Computed values

| Crystal | Space group | Theory | Remark | Energy of formation [eV per atom] |
|---|---|---|---|---|
| ordered Hf<sub>0.5</sub>Zr<sub>0.5</sub>O<sub>2</sub> | Pc, monoclinic | RPBE | doubtful: it includes the strain energy of another functional's geometry | -3.27 |